First-principles data

Q: What does r2SCAN meta-GGA give for Pb₄P₂IBr [#10]?
A: The V/N is 31 A^3/atom.

Q: What does HSE06 hybrid DFT give for SrAg₂Sn₃ [#191]?
A: The E_form is -0.2 eV per atom.